formula	space group	case	theory	remark	average nearest-neighbor distance [Å]	z_max − z_min of the slab's atomic positions [Å]	shortest interatomic distance d_min [Å]
Bi6AgPt(11-20) surface	R-3	7.0 Å film	PBEsol	-	2.831	6.295	2.739
La3Au2Ag3	P-62m	(10-10) surface, 19.3 Å film	r2SCAN	-	3.012	17.80	2.879
AlCoRuTi(110) surface	F-43m	6.3 Å film	r2SCAN	-	2.482	4.362	2.409
In2Pt(101) surface	I4/mcm	8.5 Å film	r2SCAN	-	2.742	7.230	2.702
Ni2ScSb(10-10) surface	P63/mmc	10.9 Å film	r2SCAN	-	2.497	9.215	2.347
WTiB2(110) surface	Amm2	6.6 Å film	PBEsol	-	2.023	5.408	1.761
TlAcSe2(10-10) surface	R-3m	13.0 Å film	HSE06	-	2.995	12.36	2.800
ZrGeO4(010) surface	P21/c	7.0 Å film	r2SCAN	-	1.871	6.569	1.793
Hg4BeTe5(010) surface	Cm	8.9 Å film	HSE06	-	2.633	7.435	2.385
Co7Mn3(101) surface	P4/mmm	4.8 Å film	PBEsol	not the ground state; doubtful	2.327	4.233	2.245
orthorhombic InAgS2(100) surface	-	7.0 Å film	HSE06	-	2.416	5.231	2.392
AlCoIrMg(110) surface	F-43m	12.6 Å film	PBEsol	-	2.526	11.33	2.456
Na2AgPO4	I-42m	(100) surface, 4.8 Å film	r2SCAN	-	1.786	4.502	1.534
BiIn3Te4(100) surface	I4/mmm	12.5 Å film	r2SCAN	-	3.042	9.910	2.932
YScPd2	Fm-3m	(110) surface, 7.1 Å film	r2SCAN	-	2.839	5.007	2.751
Pt5Rh(100) surface	Cmmm	7.8 Å film	r2SCAN	-	2.713	5.743	2.698